Computed values

| Crystal | Case | Method | Remark | out-of-plane polarization at the film center normalized to the bulk value [%] |
|---|---|---|---|---|
| Pca2_1 Hf0.5Zr0.5O2(111) ferroelectric capacitor with Ir(111) electrodes under short-circuit boundary conditions | 6 cation planes thick, ordered alloy, fcc Ir strained to fit the film, abrupt single-domain model, polarization counted from cubic fluorite, with 1/2 O added for each outermost cation at its top interface, polarized away from the top interface | r2SCAN+rVV10 | not checked against measurements | 79 |
| a shorted capacitor of polar (Pca21) Hf0.5Zr0.5O2 (001) between Pd(110) electrodes | 8 cation planes thick, ordered alloy, fcc Pd strained to fit the film, abrupt single-domain model, polarization counted from cubic fluorite | r2SCAN+rVV10 | not checked against measurements; an electrode reconstructed | 108 |
| polar Pca2_1 Hf0.5Zr0.5O2(001) slab between the O faces of two RuO2(100) electrodes shorted together | 10 cation planes thick, ordered alloy, rutile RuO2 strained to fit the film, abrupt single-domain model, polarization counted from cubic fluorite | r2SCAN+rVV10 | not checked against measurements | 76 |
| short-circuited MIM structure (insulator: wurtzite AlN(0001), electrodes: TiC(110)) | 8-cation-layer monodomain film, rock-salt TiC electrodes strained to match it | r2SCAN+rVV10 | not checked against measurements; an electrode reconstructed; an interface reacted | 99 |